{"compound": "intermetallic Ag₂AuCu", "space_group": "No. 123", "method": "EAM (force field)", "wavenumber of the lowest-lying optical phonon at the Brillouin zone centre (negative if imaginary) [cm^-1]": 77.97}
{"compound": "Li₂TlAsBr₆", "space_group": "No. 148", "method": "r2SCAN", "mh* (harmonic average over directions) [m_0]": 0.616}
{"compound": "Ag2AlGaSe2Te2", "space_group": "C2", "method": "B3PW91", "computed min. direct gap [eV]": 1.964}
{"compound": "zinc blende ZnS", "space_group": "No. 216", "system": "-0.8% biaxial strain in the (110) plane", "method": "vdW-DF3-opt1", "strain energy [meV/atom]": 1.147, "average of the two in-plane principal stresses (tension taken as positive) [GPa]": -1.170}
{"compound": "intermetallic CsNa₂Bi", "space_group": "No. 59", "system": "at 6 GPa", "method": "r2SCAN+SOC", "mean atomic volume [Å³ per atom]": 27.7}
{"compound": "SrBeSbH", "space_group": "No. 156", "method": "PBEsol", "C13 [GPa]": 24.83, "C33 [GPa]": 79.15, "C44 [GPa]": 42.93, "νH": 0.183, "polycrystalline longitudinal sound velocity [km s⁻¹]": 4.723, "transverse elastic wave velocity in the polycrystal [km s⁻¹]": 2.942}
{"compound": "lithium silver telluride (LiAgTe)", "space_group": "No. 187", "method": "PET-OMAD-S (machine-learned potential)", "C11 [GPa]": -56.58, "C12 [GPa]": 214.2, "C13 [GPa]": 4.36, "C33 [GPa]": 36.38, "C44 [GPa]": -5.08}
{"compound": "SnGe₅C₂", "space_group": "No. 35", "method": "HSE03", "DOS within ~0.2 eV of EF [states/eV per atom]": 0.082}